Formula; Space group; Method; Calculated energy band gap [eV]
monoclinic TaNi₂S₃; P2₁/m, no. 11; HSE06; 0.00